crystal  case  functional  remark  standard Gibbs energy change at 25 °C [kJ/mol]
the aqueous conversion of [LaF4(H2O)3]⁻ (capped octahedral, singlet) to [LaF4(H2O)]⁻ (trigonal bipyramidal, singlet)  balanced by liquid water  ωB97M-V/SMD//B3LYP-D4 with 12 explicit outer waters and a learned potential's vibrations  not checked against measurements; unsure by about 10 kJ/mol  36.0
aqueous conversion of [Co(C2H7NO)2(H2O)2]²⁺ (octahedral, quartet, ligand bound by 2 alcohol OH and 2 amine N, protonated at coordinated alcohol O ×2) to [Co(C2H7NO)2(H2O)3]²⁺ (octahedral, quartet, ligand bound by 1 alcohol OH and 2 amine N, protonated at alcohol O and coordinated alcohol O)  balanced by liquid water; ligand, in any protonation state: ethanolamine  r²SCAN-D4/SMD//B3LYP-D4 with no outer waters  not checked against measurements  18.0
aqueous conversion of [Mn(NH2OH)2(H2O)4]²⁺ (octahedral, sextet, ligand bound by 1 O on N and 1 amine N, protonated at O on N and amine N) to [Mn(NH2OH)2(H2O)4]²⁺ (octahedral, sextet, ligand bound by 2 O on N, protonated at amine N ×2)  ligand, in any protonation state: hydroxylamine  ωB97M-V/SMD//B3LYP-D4 with no outer waters  not checked against measurements  11.4
the aqueous conversion of [Ta(OH)3(H2O)3]²⁺ (distorted octahedral, singlet) to [Ta(OH)3(H2O)4]²⁺ (pentagonal bipyramidal, singlet)  balanced by liquid water  r²SCAN-D4/SMD//B3LYP-D4 with no outer waters  not checked against measurements  12.2
aqueous conversion of [SnF(H2O)3]⁺ (distorted seesaw, singlet) to [SnF(H2O)2]⁺ (trigonal pyramidal, singlet)  stoichiometry completed with H₂O(l)  ωB97M-V/SMD//B3LYP-D4 with no outer waters  not checked against measurements  3.0
aqueous conversion of [SrF(H2O)7]⁺ (distorted square antiprismatic, singlet) to [SrF(H2O)6]⁺ (pentagonal bipyramidal, singlet)  stoichiometry completed with H₂O(l)  r²SCAN-D4/SMD//B3LYP-D4 with no outer waters  not checked against measurements  14.9
the aqueous conversion of [Ti(C5H7O2)(OH)3(H2O)] (distorted octahedral, singlet, ligand bound by 2 carbonyl O) to [Ti(C5H7O2)(OH)3] (trigonal bipyramidal, singlet, ligand bound by 2 carbonyl O)  balanced by liquid water; ligand, in any protonation state: acetylacetonate  PBE0-D3(BJ)/SMD//B3LYP-D4 with no outer waters  not checked against measurements  -0.1
aqueous conversion of [CoCl4(OH)]²⁻ (trigonal bipyramidal, quintet) to [CoCl4(OH)(H2O)]²⁻ (octahedral, quintet)  stoichiometry completed with H₂O(l)  PBE0-D3(BJ)/SMD//B3LYP-D4 with no outer waters  not checked against measurements  26.4
aqueous conversion of [In(NH3)3(OH)(H2O)2]²⁺ (octahedral, singlet) to [In(NH3)3(OH)(H2O)]²⁺ (trigonal bipyramidal, singlet)  stoichiometry completed with H₂O(l)  ωB97M-V/SMD//B3LYP-D4 with no outer waters  not checked against measurements  12.3
aqueous conversion of [Cu(C6H4NO2)(H2O)] (distorted T-shaped, singlet, ligand bound by 1 carboxyl O and 1 ring N) to [Cu(C6H4NO2)(H2O)3] (tetrahedral, singlet, ligand bound by 1 ring N)  balanced by liquid water; ligand, in any protonation state: picolinate  ωB97M-V/SMD//B3LYP-D4 with no outer waters  not checked against measurements; a structure keeps a stray imaginary mode  32.7
aqueous conversion of [Ti(NH2O)(OH)3(H2O)] (roughly octahedral, singlet, ligand bound by 1 O on N and 1 amine N) to [Ti(NH2O)(OH)3(H2O)2] (pentagonal bipyramidal, singlet, ligand bound by 1 O on N and 1 amine N)  balanced by liquid water; ligand, in any protonation state: hydroxylamine  ωB97M-V/SMD//B3LYP-D4 with no outer waters  not checked against measurements  18.6
aqueous conversion of [Ti(C2H7O7P2)(OH)(H2O)3]²⁺ (octahedral, singlet, ligand bound by 2 phosphoryl O, protonated at alcohol O and phosphoryl O ×3) to [Ti(C2H8O7P2)(OH)2(H2O)2]²⁺ (octahedral, singlet, ligand bound by 2 phosphoryl O, protonated at alcohol O and phosphoryl O ×4)  balanced by liquid water; ligand, in any protonation state: 1-hydroxyethane-1,1-diphosphonate  ωB97M-V/SMD//B3LYP-D4 with 12 explicit outer waters and a learned potential's vibrations  not checked against measurements; unsure by about 10 kJ/mol  1.0